Computed values

According to r²SCAN, RbCdSbBr5Cl [P1] has a maximum zone-centre vibrational frequency of the computational cell of 211.2 cm-1 and an E_mix (ref. RbCdSbCl6 and RbCdSbBr6, both P312) of -0.734 meV/atom.